With LAK on r2SCAN geometries, we obtain for a metal with a share of the trapped electrons at an O vacancy (charge 0) in a-InGaZnO (In:Ga:Zn = 3:1:2) (remark: such values missed their lab check, which had only other elements; a learned potential made the glass; some sites may ionize in a larger cell; some sites include a lasting rearrangement of the glass) an unsigned ¹¹⁵In QCC (C_Q), avg. of 21 In sites of 246 MHz, a lower end of the range of ¹¹⁵In C_Q magnitudes at 21 indium sites of 100 MHz, a ¹¹⁵In C_Q magnitude (max. of 21 In sites) of 571 MHz, a ¹¹⁵In C_Q magnitude std. dev. (1σ, 21 In sites) of 118 MHz, a mean magnitude of the ¹¹⁵In quadrupolar coupling constant C_Q over the 5 sites coordinated by 3 O of 339 MHz and a mean magnitude of the ¹¹⁵In quadrupolar coupling constant C_Q over the 9 sites coordinated by 4 O of 265 MHz.